Computed values

Q: What does r2SCAN+rVV10 give for the band of the antisymmetric N-H stretch of weakly hydrogen-bonded NH2 bonded to Ga (4 modes per cell) at the reacting site before the step N-H* + HfCl4 → N-HfCl3* + HCl on GaN(10-10) slab with a single H adsorbed on every top-layer N and a single NH2 on every top-layer Ga (in-plane cell area of 1.0 nm²)?
A: The harmonic wavenumber (intensity-weighted mean) is 3512 cm-1 and the harmonic wavenumber with D in place of H is 2581 cm-1.

Q: What does DFT-PBEsol give for the band of the symmetric N-C stretch of CH3 bonded to N (3 modes per cell) at the reacting site after the step Ge-H* + Hf(NMe2)4 → Ge-Hf(NMe2)3* + HNMe2 on Ge(100)-(2×1), with one H on each dimer atom (1.3 nm² cell) (remark: the product may have lower forms)?
A: The harmonic wavenumber (intensity-weighted mean) is 951 cm-1.

Q: What does rev-vdW-DF2 give for the band of the symmetric Mo-O stretch of O bonded to La and Mo (one mode per cell) at the reacting site after the step MoO2Cl2 → MoO2Cl* + Cl* on bare hexagonal La2O3(0001) (1.2 nm² cell) (remark: such values missed their lab check in r2SCAN+rVV10; the product may have lower forms)?
A: The harmonic wavenumber is 849 cm-1.

Task: estimate the HSE06 at r2SCAN's lattice result for the (Be_{Ga}–Se_{As}) defect complex in GaAs (charge 0, C3v symmetry, local vibrational mode: the 2nd highest of 2).
Answer: harmonic wavenumber (64-site cell, one k-point) 390 cm-1

Task: estimate the rev-vdW-DF2 result for the band of the Si-O stretch of OH bonded to Si (mixed with the motion of the slab's own bonds; the higher in wavenumber of 2 such; one mode per cell) at the reacting site after the step Mg-O-H* + HfCl4 → Mg-O-HfCl3* + HCl (earlier: MgCp2 binds at O-H and loses Cp as CpH, then H2O replaces the grafted group's Cp with OH, releasing CpH) on α-cristobalite SiO2(101) surface with 4.9 single silanol groups per nm² (in-plane cell area of 1.6 nm²) (remark: such values missed their lab check in r2SCAN+rVV10; the product may have lower forms).
Answer: harmonic wavenumber 962 cm-1

Task: estimate the DFT-PBEsol result for the band of the Al-O stretch of OH bonded to Al, Ga and In (mixed with the Ga-O stretch of O bonded to Al, Ga and In; 2 modes per cell) at the reacting site after the step O-H* + O-AlMe2* → (O)2AlMe* + CH4 (earlier: AlMe3 monomer binds at O-H and loses Me as CH4) on amorphous InGaZnO4 with 6.9 OH/nm² (in-plane cell area of 1.2 nm²) (remark: such values missed their lab check in r2SCAN+rVV10; one small patch, and a learned potential made the glass; another conformer than in r2SCAN+rVV10; the product may have lower forms).
Answer: harmonic wavenumber (intensity-weighted mean) 578 cm-1

Task: estimate the r2SCAN+rVV10 result for the band of the rock of CH3 bonded to three Mo (the higher in wavenumber of 2 such; one mode per cell) at the reacting site before the step Me* + H* → CH4 (earlier: CH4 dissociates at a bond to H) on adsorbate-free Mo(110) (in-plane cell area of 1.1 nm²) (remark: such values missed their lab check in r2SCAN+rVV10).
Answer: harmonic wavenumber 588 cm-1 and harmonic wavenumber with D in place of H 437 cm-1

Task: estimate the rev-vdW-DF2 result for the band of the torsion of NH2 bonded to Hf (mixed with the wag of NH2 bonded to Hf; rock of NH2 bonded to Hf; one mode per cell) at the reacting site after the step N-Hf(NH2)(NEtMe)2* + NH3 → N-Hf(NH2)2(NEtMe)* + HNEtMe (earlier: Hf(NEtMe)4 binds at N-H and loses NEtMe as HNEtMe, then NH3 replaces the grafted group's NEtMe with NH2, releasing HNEtMe) on (0001)-oriented β-Si3N4 with 6.0 NH2 and 6.0 NH surface species per nm² (in-plane cell area of 1.5 nm²) (remark: such values missed their lab check in r2SCAN+rVV10; the product may have lower forms; less sure, as it couples to atoms that were held).
Answer: harmonic wavenumber 444 cm-1

Task: estimate the rev-vdW-DF2 result for the band of the bend of OH bonded to two Al and Ru (the 2nd highest in wavenumber of 3 such; one mode per cell) at the reacting site after the step O-H* + RuCp2 → O-Ru(C5H5)* + CpH on hydroxylated (0001) surface of α-Al2O3 at a bridging OH coverage of 15.3 nm⁻² (in-plane cell area of 1.4 nm²) (remark: such values missed their lab check in r2SCAN+rVV10; the product may have lower forms).
Answer: harmonic wavenumber 1031 cm-1

Q: What does r2SCAN+rVV10 give for a gain peak (mostly the rock of CH3 bonded to N; the 3rd highest in wavenumber of 3 such) in the infrared difference spectrum (after less before, reacting groups only, field normal to the surface, 20 cm-1 line width) of the step Hf(NMe2)4 → Hf(NMe2)3* + NMe2* on adsorbate-free Ru(0001) (in-plane cell area of 1.0 nm²) (remark: such values missed their lab check in r2SCAN+rVV10; the product may have lower forms)?
A: The harmonic wavenumber is 1075 cm-1.

Q: What does r2SCAN+rVV10 give for the band of the bend of OH bonded to two Hf (the 2nd highest in wavenumber of 3 such; one mode per cell) at the reacting site before the step O-H* + HfCp2Cl2 → O-Hf(C5H5)2Cl* + HCl on OH-covered monoclinic HfO2(-111) (2.3 terminal OH nm⁻², 2.3 bridging OH nm⁻²) (in-plane cell area of 1.3 nm²) (remark: such values missed their lab check in r2SCAN+rVV10; other bonds also changed, which the equation doesn't show)?
A: The harmonic wavenumber is 721 cm-1 and the harmonic wavenumber with D in place of H is 531 cm-1.

Q: What does DFT-PBEsol give for the band of the skeletal bend at Mo bonded to Cl and three O (mixed with the torsion of OH bonded to Si; 2 modes per cell) at the reacting site after the step O-H* + MoO2Cl2 → O-MoO2Cl* + HCl on Si(111) with each topmost Si atom capped by a single OH group (in-plane cell area of 1.2 nm²) (remark: an idealized termination; the product may have lower forms)?
A: The harmonic wavenumber (intensity-weighted mean) is 366 cm-1.

Q: What does RPBE at r2SCAN's lattice give for the (S_{As}–V_{As}) defect complex in CuAu-I ordered InGaAs2 (In and Ga in alternate (001) planes (the real alloy is mostly random), charge 0, C1 symmetry, local vibrational mode: the only one) (remark: may lie within the host's longitudinal optical band)?
A: The harmonic wavenumber (64-site cell, one k-point) is 273 cm-1.

Task: estimate the DFT-PBEsol result for the band of the Al-Cl stretch of Cl bonded to Al and Ir (one mode per cell) at the reacting site after the step AlCl3 → AlCl2* + Cl* on adsorbate-free Ir(111) (in-plane cell area of 1.0 nm²) (remark: such values missed their lab check in r2SCAN+rVV10; the product may have lower forms).
Answer: harmonic wavenumber 366 cm-1